r2SCAN+rVV10 gives a surface Hf atom (bonded to 6 O, and to O of the adsorbate; 1.8 Å below the adsorbate-free surface's top heavy atom; one of 2 alike) beside the adsorbed product of the step O-H* + SiPh(OMe)3 → O-SiPh(OMe)2* + MeOH on hydroxylated monoclinic HfO2(-111) surface (2.3 terminal OH/nm², 2.3 bridging OH/nm²) (coverage 0.76 per nm²) (remark: the product may have lower forms) a shortest Hf–O bond of 2.05 angstrom, a max. Hf-O bond distance of 2.26 angstrom and a bond length between surface Hf and adsorbate O of 2.21 angstrom.